## amorphous organosilicate dielectric (SiCOH) containing one -CH3 group per silicon atom (simulated as Si22C22O33H66), one CO2 molecule, at one supercell's bottleneck, with a closest O–H contact of 2.48 Å and its centre 1.48 Å from the nearest atom of the empty host
r2SCAN+rVV10 results
remark: not checked against measurements; the glass is a bond-switching model
barrier to permeation (highest point of the easiest path through the glass, relative to the free gas): 0.03 eV
barrier to diffusion (highest point of the easiest path through the glass, relative to the lowest site): 0.42 eV
zero-point correction to the barrier to permeation: 0.03 eV